Calculated properties

iridium monosilicide [Pnma, orthorhombic], vacancy-mediated Rh diffusion, on Ir's site, paired with a vacancy of Ir, axes b < a < c / r2SCAN meta-GGA (remark: not checked against measurements) / E_b(solute–vacancy), with E_b > 0 for attraction: 0.01 eV
titanium trialuminide [I4/mmm, tetragonal], vacancy-mediated Bi diffusion, on Al's site, paired with a vacancy of Al / r2SCAN meta-GGA (remark: not checked against measurements) / E_b(solute–vacancy), with E_b > 0 for attraction: 0.52 eV
ScAl [Pm-3m], La migration by the vacancy mechanism, starting from La on Al's site and a vacancy of Al, whose lowest pair has La moved to Sc's site / r2SCAN meta-GGA (remark: not checked against measurements; may not be converged with the cell's size; the host rearranges differently round the pair and the lone vacancy) / E_b(solute–vacancy), with E_b > 0 for attraction: 1.21 eV
niobium mononitride [P-6m2, hexagonal], vacancy-mediated Cd diffusion, on Nb's site, paired with a vacancy of Nb / PBEsol on r2SCAN geometries (remark: not checked against measurements) / E_b(solute–vacancy), with E_b > 0 for attraction: 0.58 eV
palladium silicide [P-62m, hexagonal], vacancy-mediated Sn diffusion, on Pd's site, paired with a vacancy of Pd / optB86b-vdW on r2SCAN geometries (remark: not checked against measurements; the host rearranges differently round the pair and the lone vacancy) / E_b(solute–vacancy), with E_b > 0 for attraction: 0.36 eV
niobium monocarbide [Fm-3m, cubic], vacancy-mediated Ga diffusion, on C's site, paired with a vacancy of C / optB86b-vdW on r2SCAN geometries (remark: not checked against measurements) / E_b(solute–vacancy), with E_b > 0 for attraction: -0.02 eV
RhSi [Pnma], Co migration by the vacancy mechanism, on Rh's site, paired with a vacancy of Rh, axes b < a < c / RPBE on r2SCAN geometries (remark: not checked against measurements) / E_b(solute–vacancy), with E_b > 0 for attraction: 0.05 eV
ZrC [Fm-3m], Pt migration by the vacancy mechanism, on C's site, paired with a vacancy of C / PBEsol on r2SCAN geometries (remark: not checked against measurements) / E_b(solute–vacancy), with E_b > 0 for attraction: 0.26 eV
W2C [P-31m], Sc migration by the vacancy mechanism, on W's site, paired with a vacancy of W / r2SCAN meta-GGA (remark: not checked against measurements) / E_b(solute–vacancy), with E_b > 0 for attraction: 0.09 eV
platinum dialuminide [Fm-3m, cubic], vacancy-mediated Ir diffusion, on Al's site, paired with a vacancy of Al / PBEsol on r2SCAN geometries (remark: not checked against measurements) / E_b(solute–vacancy), with E_b > 0 for attraction: 0.99 eV
divanadium nitride [P-31m, trigonal], vacancy-mediated Ga diffusion, on V's site, paired with a vacancy of V / RPBE on r2SCAN geometries (remark: not checked against measurements) / E_b(solute–vacancy), with E_b > 0 for attraction: 0.45 eV
niobium diboride [P6/mmm, hexagonal], vacancy-mediated Y diffusion, on Nb's site, paired with a vacancy of Nb / RPBE on r2SCAN geometries (remark: not checked against measurements) / E_b(solute–vacancy), with E_b > 0 for attraction: 0.03 eV
Ta2AlC [P63/mmc, hexagonal], vacancy-mediated Nb diffusion, on Al's site, paired with a vacancy of Al / r2SCAN meta-GGA (remark: not checked against measurements) / E_b(solute–vacancy), with E_b > 0 for attraction: -0.07 eV
tantalum diboride [P6/mmm, hexagonal], vacancy-mediated Si diffusion, on Ta's site, paired with a vacancy of Ta / r2SCAN meta-GGA (remark: not checked against measurements; the ideal crystal is unstable in this method; the host rearranges differently round the pair and the lone vacancy) / E_b(solute–vacancy), with E_b > 0 for attraction: 0.81 eV
nickel monoaluminide [Pm-3m, cubic], vacancy-mediated In diffusion, starting from In on Ni's site and a vacancy of Ni, whose lowest pair has In moved to Al's site / PBEsol on r2SCAN geometries (remark: not checked against measurements; the host rearranges differently round the pair and the lone vacancy) / E_b(solute–vacancy), with E_b > 0 for attraction: 0.36 eV
rhodium aluminide [Pm-3m, cubic], vacancy-mediated Pd diffusion, on Rh's site, paired with a vacancy of Rh / r2SCAN meta-GGA (remark: not checked against measurements) / E_b(solute–vacancy), with E_b > 0 for attraction: 0.17 eV
dinickel silicide [Pnma, orthorhombic], vacancy-mediated Cr diffusion, on Ni's site, paired with a vacancy of Ni, axes b < a < c / r2SCAN meta-GGA (remark: not checked against measurements) / E_b(solute–vacancy), with E_b > 0 for attraction: 0.16 eV
titanium monosilicide [Pnma, orthorhombic], vacancy-mediated Sc diffusion, on Ti's site, paired with a vacancy of Ti, axes b < c < a / PBEsol on r2SCAN geometries (remark: not checked against measurements) / E_b(solute–vacancy), with E_b > 0 for attraction: 0.01 eV
TaN [P-62m], Mo migration by the vacancy mechanism, on Ta's site, paired with a vacancy of Ta / r2SCAN meta-GGA (remark: not checked against measurements; may not be converged with the cell's size) / E_b(solute–vacancy), with E_b > 0 for attraction: 0.41 eV
Ti2AlN [P63/mmc], Pd migration by the vacancy mechanism, on Al's site, paired with a vacancy of Al / r2SCAN meta-GGA (remark: not checked against measurements) / E_b(solute–vacancy), with E_b > 0 for attraction: 0.01 eV
zirconium diboride [P6/mmm, hexagonal], vacancy-mediated Pt diffusion, on Zr's site, paired with a vacancy of Zr / r2SCAN meta-GGA (remark: not checked against measurements; may not be converged with the cell's size) / E_b(solute–vacancy), with E_b > 0 for attraction: 0.45 eV
dimolybdenum carbide [Pbcn, orthorhombic], vacancy-mediated Sc diffusion, on Mo's site, paired with a vacancy of Mo, axes a < c < b / RPBE on r2SCAN geometries (remark: not checked against measurements) / E_b(solute–vacancy), with E_b > 0 for attraction: 0.15 eV
titanium disilicide [Cmcm, orthorhombic], vacancy-mediated Zr diffusion, on Ti's site, paired with a vacancy of Ti, axes a < c < b / r2SCAN meta-GGA (remark: not checked against measurements) / E_b(solute–vacancy), with E_b > 0 for attraction: 0.06 eV
cobalt disilicide [Fm-3m, cubic], vacancy-mediated Y diffusion, on Co's site, paired with a vacancy of Co / RPBE on r2SCAN geometries (remark: not checked against measurements; the host rearranges differently round the pair and the lone vacancy; in the lowest pair an atom of Si has filled the Co vacancy and left its own site empty) / E_b(solute–vacancy), with E_b > 0 for attraction: 1.59 eV
titanium monocarbide [Fm-3m, cubic], vacancy-mediated Bi diffusion, on C's site, paired with a vacancy of C / PBEsol on r2SCAN geometries (remark: not checked against measurements) / E_b(solute–vacancy), with E_b > 0 for attraction: 0.16 eV
niobium trialuminide [I4/mmm, tetragonal], vacancy-mediated Bi diffusion, on Al's site, paired with a vacancy of Al / r2SCAN meta-GGA (remark: not checked against measurements) / E_b(solute–vacancy), with E_b > 0 for attraction: 0.93 eV
molybdenum disilicide [I4/mmm, tetragonal], vacancy-mediated Rh diffusion, starting from Rh on Si's site and a vacancy of Si, whose lowest pair has Rh moved to Mo's site / PBEsol on r2SCAN geometries (remark: not checked against measurements; may not be converged with the cell's size; the host rearranges differently round the pair and the lone vacancy) / E_b(solute–vacancy), with E_b > 0 for attraction: 0.85 eV
TiN [Fm-3m], Ga migration by the vacancy mechanism, on N's site, paired with a vacancy of N / PBEsol on r2SCAN geometries (remark: not checked against measurements) / E_b(solute–vacancy), with E_b > 0 for attraction: 0.06 eV
niobium disilicide [P6222, hexagonal], vacancy-mediated Hf diffusion, on Nb's site, paired with a vacancy of Nb / RPBE on r2SCAN geometries (remark: not checked against measurements) / E_b(solute–vacancy), with E_b > 0 for attraction: 0.12 eV
IrAl [Pm-3m, cubic], vacancy-mediated Bi diffusion, on Al's site, paired with a vacancy of Al / PBEsol on r2SCAN geometries (remark: not checked against measurements) / E_b(solute–vacancy), with E_b > 0 for attraction: 0.66 eV
vanadium mononitride [P-6m2, hexagonal], vacancy-mediated Ca diffusion, on V's site, paired with a vacancy of V / PBEsol on r2SCAN geometries (remark: not checked against measurements; a structure wasn't relaxed in its final electronic state) / E_b(solute–vacancy), with E_b > 0 for attraction: 0.85 eV
ZrSi2 [Cmcm], Bi migration by the vacancy mechanism, on Si's site, paired with a vacancy of Si, axes c < a < b / optB86b-vdW on r2SCAN geometries (remark: not checked against measurements) / E_b(solute–vacancy), with E_b > 0 for attraction: 0.45 eV